single Ru atom adsorbed on the Ir(111) surface at 1/4 ML Cl coverage | DFT-PBEsol (remark: the adatom is metastable, as it's lower once it enters or rearranges the surface; the added element's arrangement is assumed) | distance to the nearest Cl atom (at its lowest site) 2.25 Å | height above the clean surface's outermost atom (at its lowest site) -0.03 Å | Bader charge (at its lowest site) 0.54 e | magnitude of its Hirshfeld spin moment (at its lowest site) 0.00 μB